How well do first-principles methods describe WC-type HfS (P-6m2)?

Lattice constant c
- calculated, DFT-PBEsol: 3.406 Å
- calculated, DFT-PBE: 3.446 Å
- calculated, DFT-r2SCAN: 3.435 Å
- lab: 3.435 Å (hexagonal)

Lattice constant a
- calculated, DFT-r2SCAN: 3.393 Å
- calculated, DFT-PBE: 3.392 Å
- calculated, DFT-PBEsol: 3.353 Å
- lab: 3.375 Å (hexagonal)